First-principles data

- amorphous 1:4:1 indium-gallium-zinc oxide, Ga atom (bonded to 4 O; 3.28 Å from the defect) at an O vacancy (charge 0; the missing O was bonded to 1 In and 2 Ga; nearest metals In at 1.1 Å, Ga at 1.5 Å, Ga at 3.2 Å, Ga at 3.3 Å and Ga at 3.4 Å): HSE06 on r2SCAN geometries (remark: such values missed their lab check; a learned potential made the glass; includes a lasting rearrangement of the glass) C_Q(⁷¹Ga) -16.2 MHz
- amorphous In-Ga-Zn oxide (In:Ga:Zn = 2:2:1), O atom (bonded to 2 In and 2 Ga; 2.41 Å from the defect) at interstitial H (charge -1; as H on metal; nearest metals In at 2.0 Å, Ga at 2.1 Å, In at 2.2 Å, Ga at 2.6 Å and Ga at 3.0 Å): DFT (r2SCAN) (remark: not checked against measurements; a learned potential made the glass; usually not the lowest form at this charge; without the cell's charged background, about 0.2 eV higher per unit of positive charge; with the core hole its sign may differ) O 1s binding energy shift in the initial-state approximation, relative to the O mean in the pristine film -0.09 eV, defect-induced initial-state shift in the O 1s binding energy of the same atom -0.22 eV
- H loss from cyclo[CH(O)CH2CH2CHCHCH]* to the surface, giving cyclo[CH(O)CH2CHCHCHCH]* + H*, on Ru(10-15): r2SCAN+rVV10//rev-vdW-DF2 (remark: the same calculation in rev-vdW-DF2 missed its lab check) forward activation barrier from the adsorbed reactant 0.22 eV
- splitting of adsorbed CH3CH2CH2 into adsorbed CH3CH2CH and one hydrogen adatom on the nitrogen-terminated (10-11) plane of epsilon-phase TaN: optB88-vdW//rev-vdW-DF2 (remark: the same calculation in rev-vdW-DF2 missed its lab check) forward activation barrier from the adsorbed reactant 0.82 eV
- first transition state in the aqueous cleavage of the In-N bond of [In(OH)3-NH2]⁻ (a cluster model of InN in an alkali) by H2O2 (keeping its O-O bond), 3 further explicit waters, etchant at 1 mol/L, a path on which the metal first binds the new group; at this point: In-O forms and 2 H transfers: ωB97M-V/SMD//B3LYP-D4 Wiberg bond order between the central In and the leaving N 0.33, IAO partial charge of the central In 1.53 e, q_IAO(leaving N) -0.81 e, In-O WBO (bond being formed) 0.16
- gas-phase reaction Mg(acac)2(py) → Mg(acac)2 + pyridine, acac: acetylacetonato, py: pyridine: a collision-limit estimate on ωB97M(2)//PBE0-D3(BJ) (remark: not checked against measurements) log10(k∞,max/s⁻¹) at 200 °C 11.1, log10(k∞,max/s⁻¹) at 300 °C 12.4
- SiI2OCH(CH2N(CH3)2)(CH3) on NiSi2(111) with Si termination: rev-vdW-DF2 minimum adsorbate–surface N–Si distance 2.17 Å, shortest silicon-silicon bond from adsorbate to surface 2.38 Å, C–C bond distance in the adsorbate 1.52 Å, max. C-N bond length (adsorbate) 1.50 Å, C–O bond length in the adsorbate 1.44 Å, O–Si bond length in the adsorbate 1.66 Å
- complexation of aqueous TaO(OH)3(H2O)2 by C4H7NO4 to form Ta(C4H5NO4)(OH)3 plus 3 H2O, ligand, in any protonation state: L-aspartate: ωB97M-V/SMD//B3LYP-D4 with no outer waters (remark: not checked against measurements, and ωB97M-V/SMD's mean absolute error on binding constants is 8.1 log units) logarithm of the equilibrium constant (log_10 K) at 25 °C 10.2, standard free energy of reaction (ΔG°_r, 25 °C) -58.1 kJ/mol